Simulation summary

Q: What does r2SCAN+rVV10 with HSE06 band edges give for a scandium(0001)/yttrium oxyfluoride (0001) stack?
A: The Schottky barrier to the conduction band is 1.38 eV.

Task: estimate the r2SCAN+rVV10 with HSE06 band edges result for hexagonal cadmium sulfide (11-20) on top of Ag2GeS3(100).
Answer: VBO (CdS − Ag2GeS3) -0.0654 eV and CBO (CdS − Ag2GeS3) 0.505 eV